DFT results

At the r2SCAN meta-GGA level, Re migration by the interstitial mechanism in TiAlN2 (space group I41/amd) (an ordered alloy) shows a Bader charge of Re (in the lowest state) of -0.43 e, a magnetic moment of Re (in the lowest state) of 0 μB, a relaxation volume (in the lowest state) of 28.5 Å³, a shortest Re-N distance (in the lowest state) of 1.91 Å, a shortest Re-Al distance (in the lowest state) of 2.17 Å and a shortest Re-Ti distance (in the lowest state) of 2.34 Å.
At the r2SCAN meta-GGA level, interstitial Re in amorphous W$_{2}$C (seeded in the largest open-volume sites and relaxed, site-averaged) (remark: a learned potential made the glass) shows a Bader charge of Re (at the easiest hop's saddle) of 0.12 e, a Bader volume of Re (at the easiest hop's saddle) of 15.2 Å³, a magnetic moment of Re (at the easiest hop's saddle) of 0 μB and a distance from Re to its nearest atom (at the easiest hop's saddle) of 2.06 Å.
At the r2SCAN meta-GGA level, interstitial Re in amorphous Ta$_{39}$Al$_{14}$N$_{47}$ (seeded in the largest open-volume sites and relaxed, site-averaged) (remark: a learned potential made the glass) shows a Bader charge of Re (at the easiest hop's saddle) of -0.22 e, a Bader volume of Re (at the easiest hop's saddle) of 19.2 Å³, a magnetic moment of Re (at the easiest hop's saddle) of 0.2 μB and a distance from Re to its nearest atom (at the easiest hop's saddle) of 2.06 Å.
At the r2SCAN meta-GGA level, Re on Ti's site in amorphous Ti35Al15N50 (mean over sites) (remark: a learned potential made the glass) shows a Bader charge of Re of 1.03 e, a Bader volume of Re of 15.6 Å³, a magnetic moment of Re of 0.1 μB and a distance from Re to its nearest atom of 2.03 Å.